Computed values

Q: What does r²SCAN give for the (0001) surface plane of C14 SrMg₂ (a half layer of Mg termination above Sr)?
A: The Δz of surface Mg (positive away from the slab center) is -0.24 Å.

Q: What does r²SCAN give for the (112) surface plane of Y₂Ni₃RhGa₄ (space group No. 115) (NiGa termination above Y₂NiRhGa₂)?
A: The Δz of surface Ga (positive away from the slab center) is 0.06 Å and the Δz of surface Ni (positive away from the slab center) is -0.35 Å.